With HSE06-D3//r2SCAN+rVV10, we obtain for HCl on α-cristobalite SiO$_2$ (101) with 4.9 NH$_2$ per square nanometre (coverage 0.61 per nm², reacted: split into Cl (unbound) and H (on N), 1 Cl-H bond opened) (remark: not checked against measurements; the surface is metastable, as it has a lower form; other products may be lower) an adsorption energy with surface reaction, referenced to the gas-phase molecule (exothermic negative) of -0.79 eV. Calculations on the SiH$_2$Cl$_2$/Si(100) adsorption system, bare p(2×2) substrate with buckled dimers (coverage 0.85 per nm², reacted: split into SiH2Cl (on Si) and Cl (on Si), 1 Si-Cl bond opened) with rev-vdW-DF2//r2SCAN+rVV10 (remark: the same calculation in r2SCAN+rVV10 missed its lab check; other products may be lower) yield an adsorption energy with surface reaction, referenced to the gas-phase molecule (exothermic negative) of -2.21 eV. With ωB97M-V//r2SCAN+rVV10, we obtain for HF adsorbed on chlorinated monoclinic HfO2(-111), with 2.3 terminal Cl and 6.9 bridging Cl per nm² (coverage 0.76 per nm², reacted: split into F (on Hf) and H (on Cl), 1 F-H bond opened) (remark: not checked against measurements; other products may be lower) an adsorption energy with surface reaction, referenced to the gas-phase molecule (exothermic negative) of -0.75 eV.